According to r²SCAN+rVV10 on r²SCAN geometries, one impact of a neutral 25 eV Ar atom on hydroxylated monoclinic HfO2(-111), with 2.3 terminal OH and 2.3 bridging OH per nm², after 4.6 exchanges per nm² of OH for F (incident along the normal, on a line that passes 1.81 Å from O 0.2 Å below the top and 0.91 Å from O 1.0 Å below the top, slab at 0 K, at the moment of the greatest force on the projectile) (remark: not checked against measurements; one trajectory, not a mean) has a potential energy relative to the slab at rest and the projectile at infinity of 14.40 eV.

At the HSE06-D3//r²SCAN+rVV10 level, atomic N adsorbed on chlorinated α-Al2O3(0001), with 5.1 terminal Cl and 5.1 bridging OH per nm² (θ = 0.73 nm⁻²) (remark: not checked against measurements; at best metastable, as a reacted form is lower in r2SCAN+rVV10) shows an E_ads (negative for stable adsorption) of -0.02 eV and an adsorption energy relative to ½ N2 of 4.89 eV.

According to RPBE//rev-vdW-DF2, SiCl4 adsorbed on Si-terminated Mo3Si(110) precovered with 3.7 PF3 per nm² (1.35 nm² cell) (remark: the same calculation in rev-vdW-DF2 missed its lab check on clean surfaces) has an adsorption energy (negative values indicate binding) of 0.40 eV and a change in adsorption energy relative to the clean surface (positive = weaker binding) of 0.10 eV.

According to PBE0-D3(BJ)//ωB97X-D3(BJ), non-attaching electron-impact ion-pair formation MoCl5(py) → MoCl5⁻ + pyridine⁺ in the gas phase (py: pyridine) (remark: not checked against measurements) has a thermodynamic threshold (T = 0 K) of 5.97 eV.